Computed values

We ran optB88-vdW//rev-vdW-DF2 on the reaction Ru(cymene)(tmm)* → Ru(cyclo[C(C(CH3)2)CHCHC(CH3)CHCH])(tmm)* + H* on Ru(0001) precovered with 7.5 NH per nm² (1.59 nm² cell, cymene: p-cymene, tmm: trimethylenemethane) (remark: the same calculation in rev-vdW-DF2 missed its lab check on clean surfaces' barriers; the layer has a lower arrangement that the search missed; any barrier to entering the layer is left out) and found that its energy of the transition state relative to the gas-phase reactant is 0.02 eV. When the reaction AlH3(N(CH3)3)* → AlH2(N(CH3)3)* + H* on Al/Ni-terminated NiAl(110) precovered with 3.0 (EtCp) per nm² (1.64 nm² surface supercell) is calculated with RPBE//rev-vdW-DF2 (remark: any barrier to entering the layer is left out), the energy of the transition state relative to the gas-phase reactant is -0.04 eV. When the reaction Co(tmeda)Cl2* → Co(CH3N(CH2)CH2CH2N(CH3)CH3)Cl2* + H* on Co/Si-terminated CoSi(100) precovered with 3.8 I per nm² (1.56 nm² cell, tmeda: tetramethylethylenediamine) is calculated with RPBE//rev-vdW-DF2 (remark: the search may have missed a lower arrangement of the layer; any barrier to entering the layer is left out), the energy of the transition state relative to the gas-phase reactant is 2.18 eV. We ran RPBE//rev-vdW-DF2 on the reaction Rh(cod)(Cp)* → Rh(cod)* + (Cp)* on Rh(211) precovered with 7.9 O per nm² (1.78 nm² cell, cod: 1,5-cyclooctadiene) (remark: the layer rearranges into a higher form than its reference, and a lower one may exist; the top lies below the separated reactants or products) and found that its energy of the transition state relative to the gas-phase reactant is 2.16 eV and its energy of the transition state less that on the clean surface, both relative to the gas is 1.89 eV. When the reaction chd* → cyclo[CH2CHCHCHCHCH]* + H* on Ir(111) precovered with 2.9 PF3 per nm² (1.03 nm² cell, chd: 1,3-cyclohexadiene) is calculated with rev-vdW-DF2 (remark: this method missed its lab check on clean surfaces' barriers; any barrier to entering the layer is left out), the energy of the transition state relative to the gas-phase reactant is -1.73 eV. We ran rev-vdW-DF2 on the reaction Cu(hfac)(cod)* → Cu(cod)* + hfac* on Al-terminated θ-CuAl2(001) precovered with 15.9 Al per nm² (1.83 nm² cell, cod: 1,5-cyclooctadiene, hfac: hexafluoroacetylacetonate) (remark: this method missed its lab check on clean surfaces' barriers; the saddle has no imaginary mode on a rigid slab) and found that its energy of the transition state relative to the gas-phase reactant is -2.74 eV. When the reaction Al(CH3)2Cl* → Al(CH3)Cl* + CH3* on Al-terminated RuAl(100) precovered with 2.5 Me-amd per nm² (1.61 nm² cell, Me-amd: N,N'-dimethylacetamidinate) is calculated with optB88-vdW//rev-vdW-DF2 (remark: the same calculation in rev-vdW-DF2 missed its lab check on clean surfaces' barriers; the layer rearranges into a higher form than its reference, and a lower one may exist; any barrier to entering the layer is left out), the energy of the transition state relative to the gas-phase reactant is -0.67 eV. We ran RPBE//rev-vdW-DF2 on Si2H6* → SiH3SiH2* + H* on the Si-terminated Mo3Si(110) surface with 3.0 CO/nm² preadsorbed (1.35 nm² surface supercell) (remark: the saddle has no imaginary mode on a rigid slab) and found that its energy of the transition state relative to the gas-phase reactant is -0.67 eV and its energy of the transition state less that on the clean surface, both relative to the gas is -0.06 eV. When the elementary reaction SiHCl3* → SiHCl2* + Cl* on Si-terminated MoSi2(112) (tetragonal phase) at a preadsorbed Si coverage of 16.9 nm⁻² (1.24 nm² surface supercell) is calculated with r²SCAN+rVV10//rev-vdW-DF2 (remark: the same calculation in rev-vdW-DF2 missed its lab check on clean surfaces' barriers; the layer has a lower arrangement that the search missed; the surface itself rearranges; counts from the reactant's rearranged layer; the top may be too high, as its layer is in a higher form than the reactant's), the energy of the transition state relative to the gas-phase reactant is 0.22 eV and the energy of the transition state less that on the clean surface, both relative to the gas is -0.06 eV. When the decomposition of NbF5* to NbF4* + F* over silicon-terminated NbSi2(10-12) with preadsorbed hydrogen (9.8 atoms/nm²) (1.53 nm² surface supercell) is calculated with r²SCAN+rVV10//rev-vdW-DF2 (remark: the same calculation in rev-vdW-DF2 missed its lab check on clean surfaces' barriers; the layer rearranges into a higher form than its reference, and a lower one may exist), the energy of the transition state relative to the gas-phase reactant is -0.24 eV. When (CH3)2NNH2* dissociation into N(CH3)2* and NH2* on F-precovered Mo(110) (10.7 F/nm²) (1.12 nm² surface supercell) is calculated with rev-vdW-DF2 (remark: this method missed its lab check on clean surfaces' barriers; the layer has a lower arrangement that the search missed; the layer rearranges into a higher form than its reference, and a lower one may exist; any barrier to entering the layer is left out), the energy of the transition state relative to the gas-phase reactant is -1.46 eV. When the surface reaction SiH2I2(ad) → SiH2I(ad) + I(ad) on the Si termination of C54-TiSi2(111) in the presence of 15.4 preadsorbed F atoms per nm² (1.36 nm² surface supercell) is calculated with r²SCAN+rVV10//rev-vdW-DF2 (remark: the same calculation in rev-vdW-DF2 missed its lab check on clean surfaces' barriers; the layer has a lower arrangement that the search missed; the surface itself rearranges; counts from the reactant's rearranged layer; the top may be too high, as its layer is in a higher form than the reactant's; may include a further rebuilding of the surface), the energy of the transition state relative to the gas-phase reactant is 2.23 eV. When *SiH3Cl → *SiH2Cl + *H on the Si/Ti-terminated Ti5Si3(0001) facet is calculated with r²SCAN+rVV10//rev-vdW-DF2 (remark: the same calculation in rev-vdW-DF2 missed its lab check; the saddle has no imaginary mode on a rigid slab; run without spin, with rev-vdW-DF2's change with spin added; the program warned about an electronic state; the barrier may be too low, as DFT didn't follow the whole path; it probably has a faster way to split), the energy of the transition state relative to the gas-phase reactant is -2.42 eV. When the reaction SiH3N(CH3)2* → SiH2N(CH3)2* + H* on Si-terminated PtSi(011) (axes b < a < c) precovered with 3.8 CH3 per nm² (1.58 nm² cell) is calculated with r²SCAN+rVV10//rev-vdW-DF2 (remark: the same calculation in rev-vdW-DF2 missed its lab check on clean surfaces' barriers; any barrier to entering the layer is left out), the energy of the transition state relative to the gas-phase reactant is -0.84 eV. We ran optB88-vdW//rev-vdW-DF2 on adsorbed Si3H8 splitting into adsorbed SiH3SiH2 and adsorbed SiH3 on the Si-terminated (10-12) facet of TaSi2, precovered with 3.9 N(CH3)2 nm⁻² (1.53 nm² surface supercell) (remark: the same calculation in rev-vdW-DF2 missed its lab check on clean surfaces' barriers; the surface itself rearranges; the layer rearranges into a higher form than its reference, and a lower one may exist; only an estimate, as no saddle converged) and found that its energy of the transition state relative to the gas-phase reactant is 0.90 eV. We ran RPBE//rev-vdW-DF2 on the TiF4* → TiF3* + F* step on Al3Ti(110) with Al termination and 15.0 F per nm² preadsorbed (1.4 nm² surface supercell) (remark: the layer has a lower arrangement that the search missed; the surface itself rearranges; the layer rearranges into a higher form than its reference, and a lower one may exist; may include a further rebuilding of the surface; a lower path, on which other bonds change too, may exist; only an estimate, as no saddle converged) and found that its energy of the transition state relative to the gas-phase reactant is 3.52 eV.